{"compound": "dangling bond on an As atom bonded to one Al, one Ga and one In, near the interface of Al2O3 with As-terminated In0.5Ga0.5As(001)", "system": "1.1 Å into the In0.5Ga0.5As from interface 1, the upper As-terminated (001) face of In0.5Ga0.5As against Al2O3, total charge 0, reaction: As-H + H′2 → As-H′ + HH′", "method": "r2SCAN", "remark": "one path at one site in one model; an end point may not be fully relaxed; more than one step, with one saddle converged; not checked against measurements", "relative energy of the transition structure (zero: neutral passivated defect alone + gaseous H2) [eV]": 1.24}
{"compound": "an O dangling bond (backed by one Si) near the interface of SiO2 on Si0.5Ge0.5(001) strained to Si", "system": "5.3 Å into the amorphous SiO2 from interface 1, total charge 0, reaction: O-H + H′2 → O-H′ + HH′", "method": "r2SCAN", "remark": "one path at one site in one model; the same calculation in HSE06 missed its lab check", "relative energy of the transition structure (zero: neutral passivated defect alone + gaseous H2) [eV]": 2.88}